Computed values

## RuO4 adsorbed on hydroxylated anatase TiO2(001), with 4.7 terminal OH per nm², coverage 0.78 per nm², intact
r²SCAN+rVV10 results
remark: not checked against measurements; the real surface's reconstruction is left out
Ead (negative values indicate attraction to the surface): -0.55 eV

## PF3 adsorbed on Ni-terminated δ-Ni2Si(100) (axes b < a < c)
r²SCAN+rVV10//rev-vdW-DF2 results
remark: the same calculation in rev-vdW-DF2 missed its lab check
adsorption energy, with more negative values meaning stronger binding: -1.98 eV
ΔEf (vs. HF(g), PH3(g), H2(g)): -3.37 eV

## SiMe2(NMe2)2 adsorbed on TiN(111), with a full layer of O in the places of the next N, molecular adsorption, coverage 1.08 nm⁻²
r²SCAN+rVV10 results
remark: not checked against measurements; an idealized termination; a bond of the surface opens
Ead (negative values indicate attraction to the surface): -1.53 eV

## O2 adsorbed on the (111) face of rhodium with an existing adlayer of 1.9 EtCp/nm², surface cell area 1.57 nm²
rev-vdW-DF2 results
remark: this method missed its lab check on clean surfaces
adsorption energy, with more negative values meaning stronger binding: -1.97 eV

## Cl adatom on clean RuO2(110), coverage of 0.85 nm⁻²
vdW-DF2 results
remark: the same calculation in r2SCAN+rVV10 missed its lab check
Ead (negative values indicate attraction to the surface): -2.54 eV
adsorption energy relative to ½ Cl2: -1.41 eV

## N2 adsorbed on 4H-SiC(0001) with monolayer OH termination of the top Si atoms, molecular adsorption, coverage 1.02 nm⁻²
rev-vdW-DF2//r²SCAN+rVV10 results
remark: not checked against measurements; an idealized termination
Ead (negative values indicate attraction to the surface): -0.09 eV

## adsorbed CH3F on a fluorinated monoclinic HfO2 (-111) surface carrying 18.3 F atoms per nm², molecular adsorption, coverage 0.76 nm⁻²
ωB97M-V//r²SCAN+rVV10 results
remark: not checked against measurements; the surface is metastable, as it has a lower form; a bond of the surface opens
Ead (negative values indicate attraction to the surface): -0.71 eV

## N2 on the bare surface of amorphous InGaZnO4, molecular adsorption, coverage 0.86 nm⁻²
HSE06-D3//r²SCAN+rVV10 results
remark: not checked against measurements; one small patch, and a learned potential made the glass
Ead (negative values indicate attraction to the surface): -0.34 eV